Formula	Symmetry	Theory	Calculated bandgap energy [eV]
TiW4Ta3	Pmm2, orthorhombic	HSEsol	0.00